{"compound": "monoclinic potassium neodymium tetraphosphate", "space_group": "C2/c", "method": "HSE06 hybrid DFT", "remark": "4f levels left out", "theoretical direct band gap [eV]": 7.43}